Calculated properties

* Co₃In₂O₈ (100) surface [C2/m, No. 12], terminated by In over 4 O: r2SCAN surface energy 1.4 J/m²